DFT results

Sc4Se3S (Cmmm), neutral Se vacancy (site 2 of 2), 32-atom cell by DFT (r2SCAN) → density of states N(E) averaged over approximately E_F ± 0.4 eV 0.562 states/eV per atom
(100)-oriented RuRh₂Pt surface (No. 139), 5.7 Å slab by DFT-LDA → density of states N(E) averaged over approximately E_F ± 0.2 eV 1.385 states/eV per atom
Nb₃Mo (No. 123), neutral v(Nb) (next to 4 Mo and 4 Nb), 32-atom supercell by DFT (r2SCAN) → density of states N(E) averaged over approximately E_F ± 0.4 eV 1.027 states/eV per atom
(100)-oriented Na₂LiPSe₄ surface (No. 82), 7.1 Å slab by r²SCAN+D3(BJ) → ionization potential 5.99 eV
beta-As₂Te₃, Pb(As), 1 out of 14 by SevenNet-0+D3(BJ) (machine-learned potential) → substitutional energy -0.24 eV
Ca₂AsH (No. 63) by hybrid DFT (HSE06) → calculated largest eigenvalue gap in the neighborhood of the Fermi level 1.781 eV, calculated highest occupied to lowest unoccupied eigenvalue gap 1.781 eV
TiPtSeSTe2 (P1) by optB88-vdW (remark: doubtful: it includes the strain energy of another functional's geometry) → mixing energy relative to TiPtSe₂Te₂ and TiPtS₂Te₂ in the Cm structure 0.022 meV atom⁻¹
HfZr3S6Se2 (P1), neutral S vacancy (site 3 of 6), 24-atom cell, from the pure elements by MACE-MPA-0+D3(BJ) (machine-learned potential) → ΔE_f 3.44 eV